[r2SCAN with HSE06 band edges + a hydrogenic model with r2SCAN's band mass] Aurivillius-phase SrBi2Ta2O9 (Cmc21), Hf on Bi's site, in the growth that favours it most, with chemical potentials relative to the elements of -6.91 eV for Hf and 0 eV for Bi (remark: not checked against measurements): defect formation energy ΔH_D,q (q = 0, E_F = E_V) = 2.52 eV
[r2SCAN with half a core hole] amorphous indium zinc oxide with an atomic In:Zn ratio of 1:1, O atom (neighbours In at 2.06 Å (which has 5 O), In at 2.14 Å (5 O), In at 2.19 Å (6 O); 3.16 Å from the defect) at an O vacancy (charge 0; the missing O was bonded to 3 In and 1 Zn; nearest metals In at 2.0 Å, In at 2.4 Å, Zn at 2.6 Å, In at 2.8 Å and Zn at 3.4 Å), broadening of 1 eV, energy axis shifted so the ZnO peak matches experiment (remark: such values missed their lab check; a learned potential made the glass): leading-edge position of the O K-edge XAS at σ_abs = 0.25 Mb = 530.58 eV, center of mass of the O K-edge XAS spectrum between 528 and 548 eV = 538.02 eV, O K-edge NEXAFS peak position (1st of 2) = 533.9 eV, energy of the 2nd of 2 peaks in the O K-edge XANES = 537.8 eV